Computed values

We ran r2SCAN meta-GGA on TiAl2 in Cmcm and found that its density of states within about 0.2 eV of the Fermi level is 0.670 states/eV per atom.
We ran optB88-vdW on CaRh3Sn2 in P6/mmm (on the lattice of CaRh3Ge2) (remark: doubtful) and found that its density of states within about 0.2 eV of the Fermi level is 0.256 states/eV per atom.
When Ag₃In₂ in P3̄m1 is calculated with DFT (PBEsol), the density of states within about 0.2 eV of the Fermi level is 0.262 states/eV per atom and the energy relative to the Fddd structure is -41.72 meV/atom.
When NbNi₇ in Fm3̄m is calculated with OFR2, the density of states within about 0.2 eV of the Fermi level is 1.132 states/eV per atom, the spin polarisation near the Fermi level is -43.01 % and the largest spin moment on one atom is 0.712 μB.
When Nb2C in P-3m1 (+2.25% biaxial strain in the (10-10) plane, other dimensions held) is calculated with HSE06 hybrid DFT, the density of states within about 0.2 eV of the Fermi level is 0.220 states/eV per atom, the mean Fermi velocity is 3.698 10⁵ m/s, the energy relative to the unstrained cell is 23.40 meV/atom and the mean in-plane stress, positive in tension is 11.59 GPa.
When Au3PO4 in P-43m is calculated with MS0, the density of states within about 0.2 eV of the Fermi level is 0.285 states/eV per atom.
We ran r2SCAN meta-GGA on AgPd₅ in C2/m and found that its density of states within about 0.2 eV of the Fermi level is 1.581 states/eV per atom.
When CmPt₂ in Fd3̄m (at 12 GPa) is calculated with PBEsol+SOC, the density of states within about 0.2 eV of the Fermi level is 0.461 states/eV per atom, the largest spin moment on one atom is 6.356 μB and the largest orbital moment on one atom, in size is 0.131 μB.